Simulation summary

Compound & Symmetry & System & Functional & Result \\
\hline
ZrPt5Zn4 & P4/mmm & neutral missing zinc atom (site 1 of 2), 40-atom supercell & GAM & density of states within about 0.4 eV of the Fermi level 0.378 states/eV per atom \\
MgLa2Al7 & P-4m2 & lead atom occupying an aluminum lattice site (site 2 of 5), 1-in-28 replacement & hybrid DFT (HSE06) & density of states within about 0.4 eV of the Fermi level 0.399 states/eV per atom \\
RuPdGa2 & Fm-3m & cobalt atom occupying a ruthenium lattice site, 1-in-8 replacement & DFT-PBEsol & density of states within about 0.4 eV of the Fermi level 0.481 states/eV per atom; spin polarisation near the Fermi level -0.32 %; largest spin moment on one atom 0.433 μB \\
SnMoS3Se & C2/m & - & hybrid DFT (HSE06) & density of states within about 0.4 eV of the Fermi level 0.288 states/eV per atom \\
Y2IrNiAl & Imm2 & - & DFT (LDA) & density of states within about 0.4 eV of the Fermi level 0.760 states/eV per atom \\
La3YSn4 & Cm & - & r²SCAN+SOC & density of states within about 0.4 eV of the Fermi level 0.674 states/eV per atom; energy of mixing from LaSn and YSn in the Cmcm structure 17.78 meV/atom \\
CoCu & P3m1 & nickel atom occupying a cobalt lattice site (site 5 of 7), 14.3% Ni substitution & WC & density of states within about 0.4 eV of the Fermi level 0.789 states/eV per atom; spin polarisation near the Fermi level -51.36 %; net spin moment of the cell 10.02 μB; largest spin moment on one atom 1.648 μB \\
WNi14Ga & P4/mmm & neutral missing nickel atom (site 3 of 5), 32-atom supercell & DFT-PBEsol & density of states within about 0.4 eV of the Fermi level 1.341 states/eV per atom; spin polarisation near the Fermi level -33.81 %; net spin moment of the cell 8.249 μB; largest spin moment on one atom 0.745 μB \\